## regular O atom near the a-HfO2/a-In2O3 interface, 6.5 Å into the amorphous In2O3 from interface 2, total charge +1, reaction: O-H → H on another O, sought towards the channel's middle
HSE06 hybrid DFT results
remark: one path at one site in one model; may include a change elsewhere in the stack; the start is hardly a minimum; not checked against measurements
forward activation energy: 0.00 eV
reaction energy: -1.05 eV

## gaseous SnCp2
ωB97M-V//PBE0-D3(BJ) results
spin multiplicity 2S+1 of the electronic ground state: 1

## a free-standing (001) film of 6 cation layers cut from polar orthorhombic (Pca21) HfO2, polar axis c, 1×2 cell, with 2 × (OH⁻ added on the positive face and H⁺ added on the negative face), doped with 2 Nd for Hf and 1 O vacancy per 52 Å² cell, dopants in the outermost cation layer at the polarization's positive face
r2SCAN+rVV10 results
remark: not checked against measurements
⟨ECoN⟩ of Nd: 6.2
mean neodymium bond length ⟨d⟩: 2.418 angstrom
average Bader charge on the neodymium atoms: 2.19 e
Nd–Nd nearest-neighbour separation: 3.63 angstrom
minimum Nd–oxygen vacancy separation: 2.29 angstrom
average change in the vectors between bonded atoms far from any dopant: 0.02 angstrom

## monoclinic ZrO2 in P21/c, Au on Zr's site, with the pure elements as reservoirs
rev-vdW-DF2 with HSE06 band edges results
remark: not checked against measurements
formation energy (EF = Eg/2): 11.01 eV
ground-state defect charge for EF − EV = Eg/2: -1 e

## clean NiAl(110), O atom (bonded to 2 Al and Ni of the surface) of adsorbed atomic O, adsorption density 1.08 nm⁻²
r2SCAN on r2SCAN+rVV10 geometries results
ground-state partial charge on O from Bader analysis: -1.51 e
final-state Bader charge of O, including the core-hole charge: -0.96 e
increase in the adsorbate's Bader electron population with the core hole (an overestimate of the charge transfer): 0.44

## CHC adsorbed on the Si-precovered (12.8 nm⁻²), Co/Si-terminated (100) surface of CoSi, cell cross-section 1.17 nm^2
RPBE//rev-vdW-DF2 results
remark: the same calculation in rev-vdW-DF2 missed its lab check on clean surfaces
formation energy ΔEf with respect to gaseous CH4 and H2: 3.97 eV
coverage-induced change in adsorption energy from the clean surface (positive if weaker): 0.20 eV

## the Σ93 (825)[11-2] symmetric tilt grain boundary in fcc Al
r2SCAN meta-GGA results
smallest distance between two Al atoms: 2.56 angstrom

## Ta-terminated rock-salt TaN(111) / L12 Al3Sc(111) junction, written bottom/top, 13:4 surface unit cells matched, mismatch strain up to 1.6%, each crystal twisted by 14° from the previous one (close-packed rows)
r2SCAN meta-GGA results
remark: this method missed its lab check; an idealized interface
W_adh for TaN (bottom)/Al3Sc (top): 3.52 J m⁻²